DFT results

r2SCAN+rVV10 run on CsTlCl3 [I4/m, No. 87] finished: mean atomic volume = 33.5 A^3/atom
DFT-r2SCAN run on Y3ScNi8 [R3m, No. 160] finished: interband ε2 averaged over 800–2500 nm = 54
DFT-r2SCAN run on TlBaIO6 [P-31c, No. 163] finished: mean atomic volume = 16.8 A^3/atom
r2SCAN+rVV10 shifted to the HSE06 gap run on Ca4GeSe5 [I4, No. 79] finished: photon energy hν at the 1 per micron onset of direct absorption = 2.97 eV, computed E_onset − Eg = 0.18 eV, photon energy hν at the 10 per micron onset of direct absorption = 2.97 eV, direct absorption coefficient at 589 nm = 0.00 per μm, maximum theoretical PV efficiency for a 0.5-micrometer-thick absorber (direct absorption only) = 4.7 %
DFT-r2SCAN run on Ba3UN4 [Fmm2, No. 42] finished: conduction-band effective mass along b = 2.8 mₑ, electron effective mass along [100] = 6.5 mₑ, electron effective mass along c = 9.0 mₑ
r2SCAN+U run on BaLa2Cr2TiO9 [Cmmm, No. 65] finished: C11 = 342 GPa, C12 = 119 GPa, C13 = 105 GPa, C22 = 354 GPa, C23 = 107 GPa, C33 = 363 GPa
DFT-r2SCAN run on Zr7Te [Fm-3m, No. 225] (remark: metallic, and in good metals electrons carry most of the heat) finished: Pugh ratio (K/G) = 2.69, P-wave velocity VP = 4.52 km s⁻¹, vt = 2.25 km s⁻¹, average sound velocity = 2.53 km s⁻¹, Debye temp. = 266 K, minimum phonon thermal conductivity = 0.63 W/(m·K)
r2SCAN+rVV10 run on AgBSe2 [C2/m] finished: C11 = 38.3 GPa, C12 = 19.2 GPa, C13 = 8.7 GPa, C22 = 33.9 GPa, C23 = 13.8 GPa, C33 = 27.9 GPa